Calculated properties

formula	symmetry	case	theory	remark	result
CHCC(O)CHCHCC* → CCCHCHCO* + CHC* on Rh(100)	-	-	RPBE//rev-vdW-DF2	-	activation barrier from the adsorbed reactant 0.80 eV
Mg-substituted polar orthorhombic HfO2 with Mg on 3.12% of cation sites, having compensating vacancies on 1.56% and uncompensated vacancies on 1.56% of its O sites	-	σ = 0, Hf31MgO62 SQS (one configuration), homogeneous P reversal through P4_2/nmc	HSE06 on r²SCAN+rVV10 geometries	not checked against measurements	switching barrier 67.9 meV per formula unit
wurtzite AlN	P63mc	Y on Al's site next to interstitial H, charge +1, Cs symmetry, local vibrational mode: the highest of 4, mainly a stretch of N-H	r2SCAN	-	share of the mode's kinetic energy (on the defect's H) 0.94; share of the mode's kinetic energy (on an N 1.02 Å from the defect's H) 0.06; angle of the motion from the c axis (for the defect's H) 71 degrees
a free-standing (101) film of 8 cation layers cut from polar orthorhombic (Pca21) Hf0.5Zr0.5O2	-	polar axis c, Hf and Zr in alternate planes, with 3 × (O replaced by 2 F) on each face per 37 Å² cell	r²SCAN+rVV10	not checked against measurements; it may have no barrier to the lower form; only metastable	vacuum level at the polarization's positive face minus that at its negative face -1.36 eV
O2 on H-terminated 4H-SiC(000-1), all top-layer C dangling bonds capped by H	-	intact molecule, surface coverage 1.02 nm^-2	RPBE-D3//r²SCAN+rVV10	not checked against measurements; the gap nearly closes, so it's sensitive to the cell and method; at best metastable, as a reacted form is lower in r2SCAN+rVV10	adsorption energy (negative if bound) -0.12 eV
amorphous gallium zinc oxide (5:1 Ga:Zn) with one O replaced by N	-	q = 0, bond distances in Å: N-Ga 1.85, N-Ga 1.94, N-Zn 1.98	r2SCAN	a learned potential made the glass	Bader charge of that N -1.18 e
cobalt (Co)	#194	uniaxial tension along [0001] superimposed on a constant hydrostatic tensile stress of 2 GPa, other stress components relaxed, stress and strain relative to the hydrostatic state	r2SCAN	not checked against measurements; this functional wrongly puts hcp cobalt above fcc, which may make its peak early; in PBEsol an instability sets in before the peak	ideal tensile strength (first peak of the true stress) 36.0 GPa; engineering tensile strain at the peak stress 30 %
tungsten carbide (WC)	#187	WC-type, uniaxial compression along [2-1-10], other stress components relaxed	r2SCAN	the structure may change to another form before the highest stress; past the first instability in r2SCAN	transverse strain (along [0001], at 22% compressive strain) 8.3 %; transverse strain (along [0001], at 23% compressive strain) 9.9 %; transverse strain (along [0001], at 24% compressive strain) 11.5 %; transverse strain (along [0001], at 26% compressive strain) 13.4 %; transverse strain (along [0001], at 28% compressive strain) 14.6 %; transverse strain (along [0001], at 30% compressive strain) 16.9 %
Ru occupying Ti sites at the (113) twin plane in C54 TiSi2	-	1.4 solutes/nm², a < b < c setting	r2SCAN	-	shortest Ru-Si distance 2.39 Å; Bader charge of the Ru solute -1.02 e; expansion normal to the boundary, relative to the clean one 0.00 Å
aqueous conversion of [Bi(NO3)(OH)(H2O)5]⁺ (distorted pentagonal bipyramidal, singlet, ligand bound by 1 O) to [Bi(NO3)(OH)(H2O)4]⁺ (pentagonal pyramidal, singlet, ligand bound by 1 O)	-	balanced by liquid water; ligand, in any protonation state: nitrate	PBE0-D3(BJ)/SMD//B3LYP-D4 with no outer waters	not checked against measurements	standard Gibbs energy change at 25 °C -11.4 kJ/mol
intermetallic Mo3Al	#223	interstitial Ar atom, argon pressure of 1 bar, provided no compound is formed	RPBE on rescaled r²SCAN geometries	not checked against measurements	log10 of the solubility in Ar atoms per host atom (100 °C) -177.2; log10 of the solubility in Ar atoms per host atom (400 °C) -101.4; log10 of the solubility in Ar atoms per host atom (800 °C) -66.2
otherwise clean GaSb(110)	-	reaction SiH3* → SiH2* + H* (decomposition of an adsorbed fragment; the group's H moves to a surface Ga atom that is two bonds from its site, and its Si atom bonds to a surface Sb atom that is bonded to its site) at two bonded surface atoms (Ga-SiH3 and Sb-H), 1.58 nm² cell	r²SCAN+rVV10	-	H-Ga distance at the transition state (a bond that the reaction forms) 1.62 Å; Si-Sb distance at the transition state (a bond that the reaction forms) 2.94 Å; Si-H distance at the transition state (a bond that the reaction breaks) 2.25 Å; lower bound on the transition state's imaginary frequency 410 cm-1
gaseous NiCl2(py)	-	name: dichloro(pyridine)nickel	G0W0@ωB97X-D3(BJ)//ωB97X-D3(BJ)	not checked against measurements	binding energy of occupied level 19 (counted from the highest, with levels of like energy grouped) 13.3 eV; binding energy of occupied level 20 (counted from the highest, with levels of like energy grouped) 13.8 eV; binding energy of occupied level 21 (counted from the highest, with levels of like energy grouped) 13.8 eV; binding energy of occupied level 22 (counted from the highest, with levels of like energy grouped) 14.1 eV; binding energy of occupied level 23 (counted from the highest, with levels of like energy grouped) 14.6 eV; binding energy of occupied level 24 (counted from the highest, with levels of like energy grouped) 14.8 eV
gas-phase ion-pair formation e⁻ + MnCp(C2Me2)(CO) → Mn(C2Me2)(CO)⁺ + Cp⁻ + e⁻	-	C2Me2: 2-butyne	PBE0-D3(BJ)//ωB97X-D3(BJ)	not checked against measurements; a ground state's spin is unsure	thermochemical threshold energy at 0 K 7.18 eV
zinc-blende ZnS	#216	vanadium atom occupying a Zn lattice site	DD-RSH-CAM	this method missed its lab check	highest stable charge 1 e; lowest stable charge 0.00 e
SiO2/Si0.75Ge0.25(001) strained to Si	-	Si dangling bond (backed by two Si and one Ge, a centre of the Pb family) near the interface, 0.9 Å into the Si0.75Ge0.25 from interface 1, total charge 0, reaction: Si-H + H2S → Si-SH + H2	HISS	one path at one site in one model; the reactants have a lower arrangement; the products have a lower arrangement; not checked against measurements	reaction energy (final less initial state) 0.10 eV
amorphous In-Ga-Zn-O (In:Ga:Zn = 3:1:1)	-	In atom (with a share of the trapped electrons; neighbours O at 2.11, 2.16, 2.20 and 2.21 Å; nearest metal In at 2.71 Å; 2.74 Å from the defect) at interstitial H (charge -1; as a hydroxyl; nearest metals Zn at 2.4 Å, Zn at 2.7 Å, In at 2.7 Å, In at 2.9 Å and In at 2.9 Å)	r2SCAN	such values missed their lab check, which had only other elements; a learned potential made the glass; metals trap two of the electrons, and in HSE06 such forms are almost never as stable as charge +1; includes a lasting rearrangement of the glass	quadrupole coupling C_Q of ¹¹⁵In 372 MHz; field-gradient asymmetry η 0.64
hydroxylated β-Ga2O3(010), with 5.8 terminal OH and 5.8 bridging OH per nm²	-	reaction O-H* + Ga(iPr)3 → O-Ga(iPr)2* + C3H8 (first ligand exchange), 1.37 nm² cell	transition-state theory on rev-vdW-DF2//r²SCAN+rVV10	r2SCAN+rVV10 missed its lab check on barriers	log10 of the rate constant of crossing the barrier in s⁻¹ (from the adsorbed state, 100 °C) 3.3; log10 of the rate constant of crossing the barrier in s⁻¹ (from the adsorbed state, 200 °C) 5.4; log10 of the rate constant of crossing the barrier in s⁻¹ (from the adsorbed state, 300 °C) 6.7; log10 of the rate constant of crossing the barrier in s⁻¹ (from the adsorbed state, 400 °C) 7.7
monoclinic ZrO2	P21/c	Ga on Zr's site next to a vacancy of O, charge -3, on the O site with 3 Zr at 2.05 to 2.16 Å	r2SCAN	-	Bader charge of O (one atom 3.1 Å from the defect's centre) -1.38 e; Bader charge of O (one atom 3.2 Å from the defect's centre) -1.32 e; Bader charge of O (one atom 3.3 Å from the defect's centre, the lower in value of 2 sorts there) -1.40 e; Bader charge of O (mean over 3 atoms 3.3 Å from the defect's centre, the higher in value of 2 sorts there) -1.32 e; Bader charge of O (mean over 2 atoms 3.5 Å from the defect's centre) -1.31 e; Bader charge of Zr (one atom 3.7 Å from the defect's centre) 2.47 e
Al(dmap)(CH3) adsorbed on Al/Cu-terminated η2-CuAl(001) (axes b < c < a)	-	dmap: 1-dimethylamino-2-propoxide	RPBE//rev-vdW-DF2	the same calculation in rev-vdW-DF2 missed its lab check	formation energy (against Al(s), CH4(g), H2O(g), NH3(g) and H2(g)) 4.76 eV
cassiterite (tin dioxide)	-	Re atom occupying a Sn lattice site, net magnetization 2 μB (q = +1), 3 μB (q = 0)	r2SCAN	one charge would lose its carrier to a band; such values missed their lab check	relaxation energy (charge +1, from the geometry of charge 0) 0.79 eV; Huang Rhys factor (charge +1, from the geometry of charge 0) 13; effective phonon energy (charge +1, along the +1/0 configuration coordinate) 55 meV; relaxation energy (charge 0, from the geometry of charge +1) 0.71 eV; Huang Rhys factor (charge 0, from the geometry of charge +1) 11; effective phonon energy (charge 0, along the +1/0 configuration coordinate) 55 meV
amorphous In-Ga-Zn-O (In:Ga:Zn = 1:1:2)	-	O atom (bonded to 1 In and 3 Zn at 1.96 to 2.27 Å), defect-free quenched configuration #7	HSE06 on r²SCAN geometries	such values missed their lab check; a learned potential made the glass	quadrupole coupling C_Q of ¹⁷O -2.05 MHz
excess Mg atom in non-crystalline ZrSiO4	-	net charge +2, mean of the cells	r2SCAN	a learned potential made the glass	Bader charge of Mg (at the start of migration) 1.77 e; net spin moment (at the start of migration) 0.0 μB; distance from Mg to its nearest atom (at the start of migration) 1.94 Å; strain energy of the glass (at the start of migration) 2.60 eV
hydroxylated monoclinic HfO2(-111), with 2.3 terminal OH and 2.3 bridging OH per nm²	-	band of the C-C stretch of CH3 bonded to C (mixed with the rock of CH3 bonded to C; the lower in wavenumber of 2 such; one mode per cell) at the reacting site after the step OH* + EtSH → SEt* + H2O, 1.3 nm² cell	r²SCAN+rVV10	not checked against measurements; the product may have lower forms	infrared intensity (per cell, field normal to the surface) 0.6 km/mol
amorphous ternary oxide containing gallium and zinc in a mole ratio of 1 to 1	-	O atom (neighbours Ga at 1.86 Å (which has 4 O), Ga at 1.86 Å (3 O), Zn at 2.01 Å (4 O); 2.89 Å from the defect) at an O vacancy holding one H (charge 0; as H on metal; the missing O was bonded to 2 Ga and 1 Zn; nearest metals Ga at 1.8 Å, Ga at 1.8 Å, Ga at 3.5 Å, Zn at 3.6 Å and Zn at 3.6 Å)	HSE06 on r²SCAN geometries	a learned potential made the glass; this form is never the stable one in HSE06	net s spin on the atom (in its PAW sphere) 0.010 electrons; net p spin on the atom (in its PAW sphere) 0.063 electrons
wurtzite gallium nitride	#186	interstitial N adjacent to a Fe atom occupying a Ga lattice site, ground-state structure at each charge state q	DD-r²SCAN	not checked against measurements	relaxation volume (charge 0) 10.7 Å³; slope of the formation energy with tensile biaxial strain in the (001) plane (charge 0) -104 meV/%; slope of the formation energy with tensile strain under uniaxial stress along [100] (charge 0, minimum over orientations) -52 meV/%; slope of the formation energy with tensile strain under uniaxial stress along [100] (charge 0, maximum over orientations) -1 meV/%
wurtzite zinc oxide	-	Zn monovacancy adjacent to an Ag atom occupying a Zn lattice site, net magnetization 2 μB (q = +1), 1 μB (q = 0)	HISS	the spin is unsure; a lower electronic state was found; other motions may carry the capture; such barriers missed their lab check, and real ones can be far lower	Marcus capture barrier (electron capture at charge +1) 0.71 eV
Hg(SO4)(OH)(H2O)2⁻ (aq)	-	distorted seesaw, singlet, ligand bound by 1 sulfuryl O; ligand, in any protonation state: sulfate	ωB97M-V/SMD//B3LYP-D4 with no outer waters	-	HOMO energy -10.054 eV; LUMO energy (may be a diffuse state) 0.231 eV; continuum solvation energy -309.2 kJ/mol; dipole moment (about the center of mass) 12.07 D
lone Zr adatom on stepped Hf(0001) at the B step (triangular microfacet)	-	-	transition-state theory on PBEsol	the same calculation in r2SCAN+rVV10 missed its lab check on barriers; the saddle is unconfirmed; only a scale, as the barrier is under 3 kT	rate per path of hopping along the step's foot (250 °C) 9.8e+10 s⁻¹; rate per path of hopping along the step's foot (400 °C) 1.9e+11 s⁻¹
interstitial hydrogen in amorphous indium tin zinc oxide (In:Sn:Zn = 3:1:2)	-	electron chemical potential at the CBM, ½H2 as the reservoir	r2SCAN	a learned potential made the glass; not checked against measurements	standard deviation over samples of the formation energy at the most stable site (charge +1) 0.12 eV; standard deviation over samples of the formation energy at the most stable site (charge -1, counting only the hydride at -1) 0.08 eV
amorphous InGaZnO4 surface with 6.9 OH groups per nm²	-	band of the O-H stretch of OH bonded to Ga and In (one mode per cell) at the reacting site before the step O-H* + MoO2Cl2 → O-MoO2Cl* + HCl, cell area 1.2 nm²	rev-vdW-DF2	one small patch, and a learned potential made the glass	mean length of the stretching bonds 0.975 Å
molybdenum (Mo)	#229	ordered alloy formed by replacing 1 out of every 16 Mo atoms with P, charge-neutral Mo15P cell with Pm-3m symmetry, uniaxial tensile loading along [100], all other stress components relaxed to zero	r2SCAN	-	true tensile stress (at 15% tensile strain) 24.1 GPa